With PBEsol, we obtain for InYAl (P6_3/mmc, #194) a bulk elastic modulus of 74 GPa.

Calculations on ordered Al0.5Ga0.5Te0.25Se0.5S0.25 (Pm, #6) with rVV10 yield a bulk elastic modulus of 29 GPa.

With PBEsol, we obtain for Cd4HgSeTe4 (I-4) a bulk elastic modulus of 43 GPa.

With rVV10, we obtain for Sc4Se3SCl4 (Fmm2, #42) a bulk elastic modulus of 33 GPa.

Calculations on CaNiCu2 (R3m, #160) with PET-OMat-S (machine-learned potential) yield a bulk elastic modulus of 63 GPa.

With PBEsol, we obtain for CaYPt4Zn2 (P-6m2) a bulk elastic modulus of 104 GPa.

Calculations on YCuZn5 (P4/mmm, #123) with PBEsol yield a bulk elastic modulus of 81 GPa.

With PET-OMat-S (machine-learned potential), we obtain for Zn5Ga2S8 (I-4m2, #119) a bulk elastic modulus of 56 GPa.

Calculations on ScPdGaAl4 (P4/mmm) with PET-MAD-S 1.6 (machine-learned potential) yield a bulk elastic modulus of 87 GPa.

With HSE12s, we obtain for BaMgAg2V2O8 (P-3, #147) a bulk elastic modulus of 89 GPa.

Calculations on CsRb2P (Fm-3m, #225) with HSE12s yield a bulk elastic modulus of 16 GPa.

Calculations on La4O (Pm-3m, #221) with BEEF-vdW yield a bulk elastic modulus of 46 GPa.

Calculations on ScZrW4 (F-43m, #216) with PET-OMAD-S (machine-learned potential) yield a bulk elastic modulus of 199 GPa.

With PBEsol, we obtain for ZrMo3CN (Imm2, #44) a bulk elastic modulus of 251 GPa.

Calculations on CsKAuSb (Ama2, #40) with MACE-MPA-0 (machine-learned potential) yield a bulk elastic modulus of 16 GPa.

With PBEsol, we obtain for ordered Na1.5Li1.5H2At (C222, #21) a bulk elastic modulus of 23 GPa.

With PBEsol, we obtain for ordered Ga2.5Al0.5NP2 (P3m1, #156) a bulk elastic modulus of 99 GPa.

With HSE06, we obtain for SrCaPt2Ga (Imm2, #44) a bulk elastic modulus of 73 GPa.

Calculations on Al6As5N (P31m) with r²SCAN yield a bulk elastic modulus of 89 GPa.

Calculations on RhCu2Ga (P4/mmm, #123) with PBEsol yield a bulk elastic modulus of 188 GPa.

Calculations on ScRh2NiB (P4/mmm) with MACE-MPA-0 (machine-learned potential) yield a bulk elastic modulus of 177 GPa.

With PET-OMat-S (machine-learned potential), we obtain for ordered Ta2Ga0.5Al0.5C (P-6m2, #187) a bulk elastic modulus of 187 GPa.

With HSE06, we obtain for Zr2GeN (P6_3/mmc, #194) a bulk elastic modulus of 171 GPa.

With HSE06, we obtain for La2Cu (I4/mcm, #140) a bulk elastic modulus of 35 GPa.

With PBEsol, we obtain for Mg3Sc2Os (P4/mmm, #123) a bulk elastic modulus of 59 GPa.

With PET-OMAD-S (machine-learned potential), we obtain for PbAg2Se2 (P-3m1, #164) a bulk elastic modulus of 58 GPa.

With PBEsol, we obtain for AgCd2InSe4 (Cm, #8) a bulk elastic modulus of 49 GPa.

Calculations on CGe2Si7 (R3m, #160) with PET-OMat-S (machine-learned potential) yield a bulk elastic modulus of 87 GPa.

With MACE-MPA-0 (machine-learned potential), we obtain for Mg3Pd2In (P4/mmm, #123) a bulk elastic modulus of 59 GPa.

With LDA, we obtain for HgZnS2 (Pmn21) a bulk elastic modulus of 71 GPa.

With rVV10, we obtain for BiTeF (P3m1, #156) a bulk elastic modulus of 37 GPa.

With PBEsol, we obtain for AgZn2I5 (P1, #1) (remark: doubtful: it relaxed to a cell whose proportions differ from the given one's by over 8%) a bulk elastic modulus of 8 GPa.